DFT results

compound & case & functional & remark & result \\
\hline
a-InGaO (In:Ga = 1:5) & O atom (bonded to 3 Ga; 2.71 Å from the defect) at interstitial H (charge -1; as H on metal; nearest metals Ga at 1.6 Å, In at 2.1 Å, Ga at 3.0 Å, Ga at 3.0 Å and Ga at 3.3 Å) & r2SCAN meta-GGA & such values missed their lab check; a learned potential made the glass; usually not the lowest form at this charge & ¹⁷O quadrupole coupling C_Q (eQV_zz/h) 5.77 MHz; EFG tensor asymmetry 0.17 \\
a-InZnO (In:Zn = 2:1) & O atom (bonded to 2 In and 2 Zn; 3.27 Å from the defect) at interstitial H (charge -1; as H on metal; nearest metals Zn at 1.7 Å, In at 2.0 Å, Zn at 2.5 Å, In at 3.1 Å and In at 3.3 Å) & HSE06 on r²SCAN geometries & such values missed their lab check; a learned potential made the glass; usually not the lowest form at this charge; includes a lasting rearrangement of the glass; the sign means little, as η is near 1 & ¹⁷O quadrupole coupling C_Q (eQV_zz/h) 1.52 MHz \\
a-InGaZnO (In:Ga:Zn = 3:2:1) & O atom (bonded to 2 In and 1 Ga; 3.02 Å from the defect) at interstitial H (charge -1; as a hydroxyl; nearest metals Ga at 2.4 Å, In at 2.8 Å, In at 3.0 Å, In at 3.2 Å and Ga at 3.2 Å) & HSE06 on r²SCAN geometries & such values missed their lab check; a learned potential made the glass; it may ionize in a larger cell; metals trap two of the electrons, and in HSE06 such forms are almost never as stable as charge +1; includes a lasting rearrangement of the glass & ¹⁷O quadrupole coupling C_Q (eQV_zz/h) 6.65 MHz \\
amorphous Ga-Zn oxide (Ga:Zn = 5:1) & O atom (bonded to 3 Ga; 2.89 Å from the defect) at interstitial H (charge +1; as a hydroxyl; nearest metals Ga at 2.4 Å, Ga at 2.4 Å, Ga at 2.8 Å, Zn at 2.9 Å and Ga at 3.0 Å) & HSE06 on r²SCAN geometries & such values missed their lab check; a learned potential made the glass & ¹⁷O quadrupole coupling C_Q (eQV_zz/h) 6.31 MHz \\